DFT results

At the PBEsol level, Mg6SO3Se2 (space group P1) shows an average electronic part of the relative permittivity of 4.519 and a directionally averaged long-wavelength refractive index of 2.126.
According to LDA, trigonal Cs1 F6 K1 Zr1 (space group P312) ((10-10)-plane biaxial strain: -4.5%) has a V/N of 20.1 Å³ per atom.
According to r2SCAN, tetragonal Co1 Nb2 (space group I4/mcm) (+3% (110) biaxial strain, out-of-plane dimension fixed) has an avg. NN distance rNN of 2.625 angstrom, a shortest bond length from Nb to its first coordination sphere of 2.627 angstrom and a largest Nb–ligand distance in the first coordination shell of 3.308 angstrom.
At the SevenNet-l3i5 (machine-learned potential) level, B7P2Bi3Sb2 (space group R3m) shows a V/N of 17.4 Å³ per atom.
At the MS-B86bl level, rhombohedral Se2 Sn1 Sr1 (space group R-3m) shows a V/N of 30.2 Å³ per atom.
According to r2SCAN, hexagonal Al2 Ru1 Ti1 (space group P-6m2) has an incompressibility of 149 GPa.
According to PET-MAD-S 1.6 (machine-learned potential), cubic Ca1 F8 Pb3 (space group Pm-3m) has a transverse elastic wave velocity in the polycrystal of 2.035 km s⁻¹ and an elastic-constant Debye temperature TD of 267.5 K.
According to SG4, rhombohedral Mg2 Pt3 Si1 (space group R-3m) (fixed Mg2Ni3Si cell) has a density of states N(E) averaged over approximately EF ± 0.2 eV of 0.255 states/eV per atom.